DFT results

Formula & Space group & Functional & Formation energy [eV/atom] \\
\hline
PdBe$_{4}$ & I4/m & DFT (r2SCAN) & -0.2 \\